DFT results

Sb$_\text{i}$ diffusion in NbB$_2$ (P6/mmm) was studied in DFT (r2SCAN) (remark: not checked against measurements; the ideal crystal is unstable in this method), where its barrier to migration parallel to the (001) plane equals 1.98 eV, its upper limit on the migration energy for diffusion in all three dimensions equals 4.49 eV, its formation energy of the highest transition state for Sb migration, referenced to bulk Sb equals 15.81 eV, its energy cost of the true interstitial over the most stable form, where it replaces a host atom on its site equals 0.35 eV and its interstitial migration energy E$_m$ along a path that never takes a substitutional site equals 4.35 eV.